Q: What does GGA-PBEsol give for YFeCd5 in No. 123 (in the unit cell of YFeIn5)?
A: The total magnetic moment per atom is 0.00 Bohr magnetons per atom.

Q: What does GGA-PBEsol give for MoCoSi in No. 216?
A: The total magnetic moment per atom is 0.18 Bohr magnetons per atom.

Task: estimate the GGA-PBEsol result for TaCoPt2Al4 in No. 123 (in the unit cell of TaCoNi2Al4).
Answer: total magnetic moment per atom 0.04 Bohr magnetons per atom

Task: estimate the BEEF-vdW result for FeCoPd4Ni10 in No. 12 ([010] axis strained by +1%, remaining dimensions unchanged).
Answer: total magnetic moment per atom 0.73 Bohr magnetons per atom

Q: What does GGA-PBEsol give for tetragonal Sr3Ru2O7?
A: The total magnetic moment per atom is 0.29 Bohr magnetons per atom.

Q: What does LAK give for Fe3Co4Ge in No. 123?
A: The total magnetic moment per atom is 2.00 Bohr magnetons per atom.

Q: What does GGA-PBEsol give for Mg2Mn2S3Se in No. 166 (remark: not the ground state)?
A: The total magnetic moment per atom is 1.17 Bohr magnetons per atom.

Q: What does LDA give for V2MoTe6 in P-6m2?
A: The total magnetic moment per atom is 0.18 Bohr magnetons per atom.

Task: estimate the GGA-PBEsol result for Mo15Co in Pm-3m (+1.5% uniaxial strain along [111], other dimensions held).
Answer: total magnetic moment per atom 0.10 Bohr magnetons per atom

Q: What does vdW-DF-cx give for Pt3Ni in No. 194 (at a pressure of 8 GPa)?
A: The total magnetic moment per atom is 0.23 Bohr magnetons per atom.

Q: What does PBEsol+SOC give for Co4Ga in No. 87 (AFM stacking of FM (001) layers)?
A: The total magnetic moment per atom is 0.00 Bohr magnetons per atom.

Task: estimate the vdW-DF-cx result for CrS in No. 194 (remark: not the ground state).
Answer: total magnetic moment per atom 1.28 Bohr magnetons per atom